Computed values

| formula | space group | case | functional | minimum optical phonon frequency ω_min at the Γ point (imaginary modes negative) [cm⁻¹] | mean electronic dielectric constant ε_∞ | mean long-wavelength refractive index | optical anisotropy Δn (n_e − n_o) |
|---|---|---|---|---|---|---|---|
| CdSiN2 | I-42d, #122 | at 15 GPa | PBEsol | 128.1 | 5.642 | 2.375 | -0.070 |